Computed values

When Rb2K2AuICl2 (space group P2/m, #10) is calculated with PBEsol, the bulk modulus is 14 GPa.
As measured, InNbO4 (wolframite, P2/c) has a bulk modulus of 179 GPa. We ran PET-OMAD-S (machine-learned potential) on InNbO4 (indium orthoniobate) (space group Cmcm, #63) and found that its bulk modulus is 69 GPa.
When Pb2CdO2ICl (space group Cm, #8) is calculated with DD-RSH-CAM, the theoretical band gap is 3.49 eV.
When Ta3MoN2 (space group P3m1, #156) is calculated with r²SCAN, the volume is 13.1 Å³ per atom.
When LaGa2Cu3O6 (space group C2/m, #12) is calculated with HSE06, the formation energy is -1.70 eV per atom.
We ran r2SCAN+D3(BJ) on Ba3Si5 (space group P-62m, #189) and found that its density of states within about 0.2 eV of the Fermi level is 0.329 states/eV per atom.
When As4Te4SeS (space group P2/m, #10) is calculated with MACE-MPA-0+D3(BJ) (machine-learned potential), the lowest optical phonon at the zone centre (negative if imaginary) is 51.34 cm⁻¹.
We ran G0W0+BSE on ordered Ga0.5Al0.5N (space group P-4m2, #115) (-0.8% biaxial strain in the (001) plane) and found that its refractive index at 589 nm with excitons is 2.277.
We ran HSEsol on Ag2CdSe4 (space group I41/a) (at 6 GPa) and found that its theoretical smallest direct gap is 1.183 eV.
When TaNb2W2Mo (space group Cmmm, #65) is calculated with GAM, the density of states within about 0.2 eV of the Fermi level is 0.824 states/eV per atom.
We ran PBEsol on B8As7P (space group P3m1, #156) (remark: doubtful) and found that its static dielectric constant is 9.8.
When LuPd (space group Cmcm) (on the lattice of YPd) is calculated with r²SCAN, the density of states within about 0.2 eV of the Fermi level is 0.605 states/eV per atom and the mean Fermi velocity is 5.534 10⁵ m/s.
We ran LDA on NbNi2 (space group I4/mmm, #139) and found that its volume is 12.5 Å³ per atom.
When In3GaTeSeS2 (space group Pm, #6) is calculated with PET-MAD-S 1.6 (machine-learned potential), the volume is 26.8 Å³ per atom.
We ran HSE06 on Pd9InSb2 (space group P-3m1, #164) (+4.5% shear strain between [0001] and [1-100]) and found that its density of states within about 0.4 eV of the Fermi level is 0.260 states/eV per atom, its energy relative to the unstrained cell is 4.842 meV/atom and its shear stress is 2.043 GPa.
We ran TASK on K2FCl (space group R-3m, #166) (remark: doubtful) and found that its hole mass (harmonic mean over directions) is 2.720 m_e.
As measured, unstrained AlAs (F-43m) has a smallest direct gap of 3.13 eV (Gamma-Gamma). We ran PBEsol+D4 on zinc-blende aluminium arsenide (+2% biaxial strain in the (111) plane) and found that its theoretical smallest direct gap is 1.622 eV.
When half-Heusler MgAuSn (space group F-43m) is calculated with HSE06 (remark: without LO-TO splitting), the highest zone-center phonon frequency is 207 cm⁻¹.
Experiment gives GaSe (phase not stated) a formation enthalpy of -38.5 kcal/mol, or -0.835 eV/atom (298 K). When γ-gallium monoselenide is calculated with SOGGA (remark: doubtful: it includes the strain energy of another functional's geometry), the formation energy is -0.53 eV per atom.
When Co4Ni (space group Immm, #71) (+1.2% biaxial strain in the (100) plane) is calculated with MS0, the net magnetic moment is 1.56 μB per atom.
When CsTlSe (space group P4/nmm, #129) is calculated with sX-LDA, the mean electron effective mass is 0.43 electron masses.
When Mg2CdZnS4 (space group Cm) is calculated with r²SCAN, the mean electron effective mass is 0.24 electron masses.
We ran SevenNet-0 (machine-learned potential) on BaSeCl (space group Immm, #71) (remark: doubtful: the cell is unstable against strain in DFT) and found that its shear modulus (Hill average) is 7.88 GPa, its Young's modulus (Hill average) is 21.39 GPa, its Poisson's ratio (Hill average) is 0.357, its longitudinal speed of sound in a polycrystal is 2.967 km/s, its transverse speed of sound in a polycrystal is 1.401 km/s and its elastic Debye temperature is 143.9 K.
When BaAuSn (space group P63/mmc) is calculated with PBEsol, the density of states within about 0.2 eV of the Fermi level is 1.040 states/eV per atom, the shear modulus (Hill average) is 16.61 GPa, the Young's modulus (Hill average) is 44.60 GPa, the elastic constant C11 is 90.89 GPa, the elastic constant C12 is 60.30 GPa and the elastic constant C13 is 29.92 GPa.